Computed values

Compound	Space group	Method	Result
Fe2Co intermetallic	No. 12	r2SCAN	mean Bader basin volume (Fe) 11.4 Å³; mean Bader basin volume (Co) 11.7 Å³
cesium lithium bismuth antimonide (Cs2Li4BiSb)	No. 25	r2SCAN+rVV10	field gradient Vzz (Bi) 15.6 ×10²¹ V/m²; field gradient's asymmetry (Bi) 0.59; quadrupole coupling size (Bi) 159 MHz; highest NQR line (Bi) 25.7 MHz; field gradient Vzz (Sb) 6.13 ×10²¹ V/m²; field gradient's asymmetry (Sb) 0.30
InPaGe2O8	No. 119	r2SCAN	hole mass (in the ab plane) 2.2 m_e; hole mass (along c) 3.7 m_e
SrLa4Te5	C2/m	r2SCAN+rVV10	states at the Fermi level 0.55 per eV per atom
La3Mg7Al4 intermetallic	No. 12	r2SCAN	formation energy -0.25 eV per atom
chromium vanadium oxide (CrVO3)	No. 1	HSE06	theoretical least direct gap 2.47 eV
Ba2Ti3Nb4O18	P21/c	r2SCAN + spin-orbit coupling	valence spin splitting 0.00 meV; valence spin splitting coefficient α 0.00 eV Å; conduction spin splitting 0.00 meV; conduction spin splitting coefficient α 0.00 eV Å
sodium gold chloride (Na5AuCl4)	No. 139	r2SCAN+rVV10 shifted to the HSE06 gap	theoretical onset above band gap 1.01 eV; onset of direct absorption at 10 per μm 3.33 eV; direct absorption at 589 nm 0.00 per μm; efficiency of an ideal solar cell 0.5 μm thick by direct absorption 1.4 %
Cs2CrH4F10	No. 14	HSE06	theoretical least direct gap 3.34 eV
sodium uranium bromide (Na2UBr6)	No. 164	r2SCAN+U shifted to the HSE06 gap	refractive index at 589 nm (across c) 1.84; refractive index at 589 nm (along c) 1.83
Cs2HBr	No. 160	r2SCAN+rVV10	energy above hull 51 meV/atom; cohesive energy 2.47 eV/atom; density 3.75 g/cm³
magnesium zirconium sulfide (Mg6ZrS8)	No. 225	r2SCAN	electron density of states mass 4.6 m_e; effective density of conduction states at 300 K 2.5e+20 per cm³; distance to the next conduction band 0.00 eV; hole mass 1.2 m_e; hole density of states mass 4.5 m_e; effective density of valence states at 300 K 2.4e+20 per cm³